* Hf0.5Zr0.5O2 in the tetragonal P42/nmc phase with 1.56% anion-site C substitution and compensating vacancies on 1.56% of the O sites, zero external stress, random alloy modelled by one Hf16Zr16CO62 SQS: r2SCAN+rVV10 cell volume per cation 33.35 Å3
* polar o-Hf0.5Zr0.5O2 with 3.12% of the cations replaced by Sr and 1.56% of the O sites left vacant as compensation, (111) thin film, in-plane biaxial strain 0%, one Zr16Hf15SrO63 quasirandom supercell, homogeneous ferroelectric switching with the path passing through the tetragonal polymorph: r2SCAN+rVV10 transition-state cell volume normalised by the number of cation sites 33.72 Å3, calculated energy gap (at the transition state) 4.30 eV
* rock-salt Zn0.67Mg0.33O doped with 16.7 at.% Ca (cation basis), zero external stress, random alloy modelled by one Zn24Mg16Ca8O48 SQS: r2SCAN+rVV10 cell volume per cation 20.35 Å3
* vacancy-compensated Ca-doped wurtzite AlN (Ca on 6.25% of cation sites, vacancies on 2.08% of N sites), fully relaxed, one Al45Ca3N47 SQS, uniform switching through the layered hexagonal (P6_3/mmc) structure: r2SCAN+rVV10 transition-state cell volume normalised by the number of cation sites 20.33 Å3, c/a (TS) 1.297, calculated energy gap (at the transition state) 1.52 eV
* polar o-ZrO2 co-doped with cation-site La (3.12%) and anion-site Cl (1.56%), zero stress, single Zr31LaO63Cl SQS cell, homogeneous polarization switching with polar and spacer layers interchanged: r2SCAN+rVV10 (remark: the band's highest image may be no saddle; another path to the same state is lower) transition-state cell volume normalised by the number of cation sites 37.62 Å3, calculated energy gap (at the transition state) 4.59 eV
* polar orthorhombic (Pca21) Hf0.25Zr0.75O2 with Sr on 3.12% of the cation sites and compensating vacancies on 1.56% of the O sites, stress-free, one quasi-random Zr24Hf7SrO63 cell, uniform polarization reversal with oxygen crossing the cation planes, through Pbcm: r2SCAN+rVV10 transition-state cell volume normalised by the number of cation sites 33.21 Å3, calculated energy gap (at the transition state) 3.73 eV
* zirconium-doped, cation-deficient AlN, hexagonal BN-like polymorph with planarity enforced, 6.25% dopant and 2.08% compensating vacancies on cation sites, on a wurtzite-phase (0001) template at +2% epitaxial strain, single quasirandom Al44Zr3N48 supercell: r2SCAN+rVV10 cell volume per cation 19.36 Å3, ratio of the c to the a lattice parameter 1.349, mean in-plane stress (tensile positive) -16.5 GPa
* polar o-ZrO2 with 6.25% of the cations replaced by Lu and 1.56% of the O sites left vacant as compensation, (001)-oriented film at +2% biaxial strain, single Zr30Lu2O63 special quasirandom structure, lowest unconstrained polarization-switching path found for 32 formula units: r2SCAN+rVV10 transition-state cell volume normalised by the number of cation sites 35.27 Å3, calculated energy gap (at the transition state) 3.99 eV
* rock salt AlN with Mg on 6.25% of the cation sites and compensating vacancies on 2.08% of the N sites, stress-free, one quasi-random Al45Mg3N47 cell: r2SCAN+rVV10 cell volume per cation 16.70 Å3
* polar Pca2₁ HfO2 with cation-site fractions of 3.12% La and 3.12% P, zero stress, single Hf30LaPO64 SQS cell, homogeneous polarization switching with polar and spacer layers interchanged: r2SCAN+rVV10 (remark: another path to the same state is lower) transition-state cell volume normalised by the number of cation sites 36.17 Å3, calculated energy gap (at the transition state) 4.40 eV
* wurtzite ZnO with Li on 16.7% of the cation sites and Sc on 16.7% of the cation sites, stress-free, one quasi-random Zn32Li8Sc8O48 cell, uniform polarization reversal through the layered hexagonal structure: r2SCAN+rVV10 transition-state cell volume normalised by the number of cation sites 22.74 Å3, c/a (TS) 1.293, calculated energy gap (at the transition state) 1.58 eV
* Zn+W co-substituted rocksalt GaN (cation-site fractions: 6.25% Zn, 2.08% W), zero external stress, random alloy modelled by one Ga44Zn3WN48 SQS: r2SCAN+rVV10 cell volume per cation 18.84 Å3
* vacancy-compensated Sc-doped HfO2 in the antipolar Pbca structure, 6.25% Sc on cation sites, 1.56% V_O on O sites, epitaxially strained to the (001) plane of the polar phase at -1% biaxial strain, in its own lowest-energy orientation, single Hf30Sc2O63 SQS: r2SCAN+rVV10 cell volume per cation 32.65 Å3, mean in-plane stress (tensile positive) -3.3 GPa
* B3-type AlN with cation-site occupancies of 25% Be and 25% Ti, zero external stress, random alloy modelled by one Al24Be12Ti12N48 SQS: r2SCAN+rVV10 cell volume per cation 20.42 Å3
* polar orthorhombic (Pca21) HfO2 with La on 6.25% of the cation sites and compensating vacancies on 1.56% of the O sites, (001) film at -3% biaxial strain, one quasi-random Hf30La2O63 cell, uniform polarization reversal with the polar and spacer layers swapping roles: r2SCAN+rVV10 transition-state cell volume normalised by the number of cation sites 32.40 Å3, calculated energy gap (at the transition state) 4.13 eV
* polar o-Hf0.25Zr0.75O2 with 6.25% of the cations replaced by Mg and 3.12% of the O sites left vacant as compensation, stress-free, one Zr23Hf7Mg2O62 SQS, homogeneous ferroelectric reversal along the tetragonal-mediated path: r2SCAN+rVV10 transition-state cell volume normalised by the number of cation sites 33.47 Å3, calculated energy gap (at the transition state) 4.38 eV
* N-doped Pca2₁ HfO2 with N substituting on 3.12% of the anion sublattice and compensating O vacancies on 1.56% of O sites, film normal (001), 0% biaxial strain, Hf32O61N2 supercell, collective polarization reversal through the tetragonal phase: r2SCAN+rVV10 transition-state cell volume normalised by the number of cation sites 33.18 Å3, calculated energy gap (at the transition state) 4.09 eV
* Hf0.5Zr0.5O2 (Pbcn, SG 60) with titanium at 12.5% of cation sites, epitaxially strained to the (001) plane of the polar phase at 0% biaxial strain, in its own lowest-energy orientation, single Hf14Zr14Ti4O64 SQS: r2SCAN+rVV10 cell volume per cation 36.32 Å3, mean in-plane stress (tensile positive) 6.0 GPa
* Ba,Mo co-doped antipolar orthorhombic Pbca ZrO2 with 6.25% Ba and 6.25% Mo on the cation sites, zero external stress, random alloy modelled by one Zr28Ba2Mo2O64 SQS: r2SCAN+rVV10 cell volume per cation 34.45 Å3
* polar o-ZrO2 with 6.25% of the cations replaced by La and 1.56% of the O sites left vacant as compensation, (111)-oriented film at -2% biaxial strain, single Zr30La2O63 special quasirandom structure, lowest unconstrained polarization-switching path found for 32 formula units: r2SCAN+rVV10 transition-state cell volume normalised by the number of cation sites 34.21 Å3, calculated energy gap (at the transition state) 3.81 eV
* polar orthorhombic (Pca21) Hf0.5Zr0.5O2 with Lu on 6.25% of the cation sites and compensating vacancies on 1.56% of the O sites, (001) film at +2% biaxial strain, one quasi-random Hf15Zr15Lu2O63 cell, lowest unconstrained path found for polarization reversal in 32 formula units: r2SCAN+rVV10 transition-state cell volume normalised by the number of cation sites 34.89 Å3, calculated energy gap (at the transition state) 3.96 eV
* wurtzite AlN:Hf with 6.25% cation-site substitution and 2.08% of cation sites vacant for charge compensation, (0001)-oriented film at -2% epitaxial strain, biaxial, one Al44Hf3N48 special quasirandom structure, uniform switching through the hexagonal layered (h-BN-type) phase: r2SCAN+rVV10 transition-state cell volume normalised by the number of cation sites 18.92 Å3, c/a (TS) 1.502, calculated energy gap (at the transition state) 3.22 eV
* vacancy-compensated La-doped Hf0.5Zr0.5O2 in the antipolar Pbca structure, 12.5% La on cation sites, 3.12% V_O on O sites, epitaxially strained to the (001) plane of the polar phase at +2% biaxial strain, in its own lowest-energy orientation, single Hf14Zr14La4O62 SQS: r2SCAN+rVV10 cell volume per cation 35.24 Å3, mean in-plane stress (tensile positive) 5.3 GPa
* ZB ZnO containing 4.17% manganese (cation basis), zero external stress, random alloy modelled by one Zn46Mn2O48 SQS: r2SCAN+rVV10 cell volume per cation 23.49 Å3, spin-only net moment per cell, calculation started from ferromagnetic alignment 10 μB
* Ca+Zr co-substituted rocksalt Al0.75Sc0.25N (cation-site fractions: 8.33% Ca, 8.33% Zr), zero external stress, random alloy modelled by one Al28Sc12Zr4Ca4N48 SQS: r2SCAN+rVV10 cell volume per cation 19.95 Å3
* (Zn, Hf) co-doped layered hexagonal AlN with 8.33% Zn and 8.33% Hf on the cation sites, layers held flat, on a wurtzite-phase (0001) template at -3% epitaxial strain, single quasirandom Al40Zn4Hf4N48 supercell: r2SCAN+rVV10 cell volume per cation 19.43 Å3, ratio of the c to the a lattice parameter 1.556, mean in-plane stress (tensile positive) -48.6 GPa
* antipolar orthorhombic (Pbca) ZrO2 with Ba on 6.25% of the cation sites and compensating vacancies on 3.12% of the O sites, clamped to the polar phase's (111) plane at +2% biaxial strain, in its own lowest orientation, one quasi-random Zr30Ba2O62 cell: r2SCAN+rVV10 cell volume per cation 35.22 Å3, mean in-plane stress (tensile positive) 6.2 GPa
* lithium- and niobium-codoped wurtzite GaN, with 4.17% and 4.17% of cation sites occupied, respectively, zero stress, single Ga44Li2Nb2N48 SQS, lowest-energy unconstrained switching path found, 48 f.u. reversed: r2SCAN+rVV10 transition-state cell volume normalised by the number of cation sites 23.38 Å3, c/a (TS) 1.637, calculated energy gap (at the transition state) 1.87 eV
* Al,V co-doped antipolar orthorhombic Pbca HfO2 with 9.38% Al and 9.38% V on the cation sites, zero external stress, random alloy modelled by one Hf26Al3V3O64 SQS: r2SCAN+rVV10 cell volume per cation 32.13 Å3
* polar o-HfO2 with 6.25% of the cations replaced by Y and 1.56% of the O sites left vacant as compensation, (001) thin film, in-plane biaxial strain -3%, one Hf30Y2O63 quasirandom supercell, homogeneous ferroelectric switching with the path passing through the tetragonal polymorph: r2SCAN+rVV10 transition-state cell volume normalised by the number of cation sites 32.05 Å3, calculated energy gap (at the transition state) 4.16 eV
* Be+Sn co-substituted rocksalt AlN (cation-site fractions: 25% Be, 25% Sn), zero external stress, random alloy modelled by one Al24Be12Sn12N48 SQS: r2SCAN+rVV10 cell volume per cation 18.70 Å3
* magnesium- and zirconium-codoped wurtzite GaN, with 16.7% and 16.7% of cation sites occupied, respectively, (0001)-oriented film at -2% epitaxial strain, biaxial, one Ga32Mg8Zr8N48 special quasirandom structure, uniform switching through the hexagonal layered (h-BN-type) phase: r2SCAN+rVV10 transition-state cell volume normalised by the number of cation sites 23.00 Å3, c/a (TS) 1.589, calculated energy gap (at the transition state) 2.00 eV